Compound  Space group  Method  Arithmetic mean of the Voigt and Reuss shear moduli [GPa]  E_Hill [GPa]  νH  Isotropic aggregate VP [km/s]  Aggregate shear-wave velocity VS [km/s]  Debye temperature derived from elastic moduli [K]
PbTa3  I-42m  PET-MAD-S 1.6 (machine-learned potential)  66.09  170.9  0.293  3.810  2.061  252.2